Calculated properties

At the HSE level, C10H12O4 [P21, #4] shows a computed band-gap energy of 6.91 eV.
According to GW (G₀W₀@r²SCAN), FeAl2O4 [I41/amd] has a computed band-gap energy of 3.35 eV.
According to r²SCAN, Rh4ZrSc3 [R-3m, #166] has a computed band-gap energy of 0.00 eV.
At the r²SCAN level, SrAuAl [P-6m2] shows a computed band-gap energy of 0.00 eV.
At the HSE level, SnNa2K3P3 [Cmce, #64] shows a computed band-gap energy of 1.83 eV.
According to HSE, VF3 [P21/c, #14] has a computed band-gap energy of 3.01 eV.
According to HSE, Pd5SbAs [P4/mmm, #123] has a computed band-gap energy of 0.00 eV.
At the r²SCAN level, Zr3Pd7Si4 [C2/m] shows a computed band-gap energy of 0.00 eV.
According to r²SCAN, Na5B2P3O13 [P21, #4] has a computed band-gap energy of 6.01 eV.
According to HSE, Zr2P2O12S [Cc, #9] has a computed band-gap energy of 6.17 eV.
At the GW (G₀W₀@r²SCAN) level, AlGaN2 [P3m1, #156] shows a computed band-gap energy of 4.70 eV.
According to HSE, Be2La2O5 [C2/c, #15] has a computed band-gap energy of 5.67 eV.
At the r²SCAN level, Sc4AsPTe2 [P2/m, #10] shows a computed band-gap energy of 0.00 eV.
At the r²SCAN level, skutterudite Pt4NdGe12 (remark: 4f levels left out) shows a computed band-gap energy of 0.00 eV.
According to r²SCAN, Ti2TaGe2 [P4/mbm] has a computed band-gap energy of 0.00 eV.
At the r²SCAN level, Ta3Zr2Ge4 [P21/c, #14] shows a computed band-gap energy of 0.00 eV.
According to r²SCAN+rVV10, C11H17ClPd [P-1, #2] has a computed band-gap energy of 3.17 eV.
At the HSE level, AgYS2 [P-421m, #113] shows a computed band-gap energy of 2.23 eV.
At the HSE level, BaMgNiF6 [P-31c] shows a computed band-gap energy of 6.57 eV.
According to HSE, C26H29NO6 [P1, #1] has a computed band-gap energy of 4.60 eV.
According to r²SCAN, MoTi4 [I4/m, #87] has a computed band-gap energy of 0.00 eV.
At the r²SCAN level, GaIn3Yb2 [P3m1, #156] shows a computed band-gap energy of 0.00 eV.
At the HSE level, In3PbNa3O8 [R-3m, #166] shows a computed band-gap energy of 3.03 eV.
At the r²SCAN level, Ta2Nb2Mo3 [R-3m] shows a computed band-gap energy of 0.00 eV.